{"formula": "Mo(110)-(2×1)-O (θ = 1/2, 3-fold hollow sites)", "case": "C atom (bonded to 3 H and N; C-N 1.48 Å; one of 5 alike) of intact adsorbed HfCp(NMe2)3, coverage 0.89 per nm²", "xc": "r2SCAN ΔSCF on r2SCAN+rVV10 geometries", "remark": "its lab check passed, but had no case like this; at best metastable, as a reacted form is lower", "binding energy Eb of the carbon 1s level with respect to the Fermi energy after calibration to one experimental line [eV]": 285.17}
{"formula": "gaseous AlMe(nPr)", "case": "name: methyl(propyl)aluminium", "xc": "ωB97X-D3(BJ)", "min. Al-C distance (centre to ligand) [Å]": 1.971, "longest center-to-ligand Al–C distance [Å]": 1.979, "∠C–Al–C [°]": 116}